| Compound | System | Theory | Remark | ΔE of reaction, isolated reactants to isolated products [eV] |
|---|---|---|---|---|
| a Si dangling bond (backed by three Si) near the interface of HfO2/SiO2 on Si(001) | 0.6 Å into the Si from interface 4, the lower (001) face of Si against SiO2, total charge 0, reaction: Si• + H2 → Si-H + H | HISS | one path at one site in one model; an end point may not be fully relaxed; the same calculation in HSE06 missed its lab check | 1.15 |